DFT results

compound & space group & system & theory & result \\
\hline
monoclinic Y₆BiSe₅ & No. 12 & - & BEEF-vdW & density of states within about 0.4 eV of the Fermi energy 0.472 states/eV per atom \\
trigonal LaYGa₂Al₂ & No. 164 & neutral V_La, calculated in a cell of 24 atoms & DFT (PBEsol) & density of states within about 0.4 eV of the Fermi energy 0.600 states/eV per atom \\
trigonal ZrTi₄NbN₆ & No. 156 & - & r2SCAN+D3(BJ) & density of states within about 0.4 eV of the Fermi energy 0.397 states/eV per atom \\
monoclinic Ni₃AlAg₂Cu₉ & No. 8 & - & HISS & density of states within about 0.4 eV of the Fermi energy 0.226 states/eV per atom; electron spin polarization in an energy window around EF -6.37 %; largest single-site spin moment (m_max) 0.966 Bohr magnetons \\